Ba3AgAs4 [Immm] was studied in r²SCAN+rVV10, where its ⟨q_Bader⟩(Ba) equals 1.31 e, its ⟨q_Bader⟩(Ag) equals -0.02 e and its ⟨q_Bader⟩(As) equals -0.98 e.
YIn8 [I4/mmm] was studied in DFT (r2SCAN), where its ⟨q_Bader⟩(Y) equals 1.51 e and its ⟨q_Bader⟩(In) equals -0.19 e.
Ru5AlGe4 [P4/mmm] was studied in DFT (r2SCAN), where its ⟨q_Bader⟩(Ru) equals -0.72 e, its ⟨q_Bader⟩(Al) equals 2.05 e and its ⟨q_Bader⟩(Ge) equals 0.39 e.
Within DFT (r2SCAN), ZnNiOS [P63mc] is found to have a ⟨q_Bader⟩(Zn) of 1.04 e, a ⟨q_Bader⟩(Ni) of 1.15 e, a ⟨q_Bader⟩(O) of -1.21 e and a ⟨q_Bader⟩(S) of -0.98 e.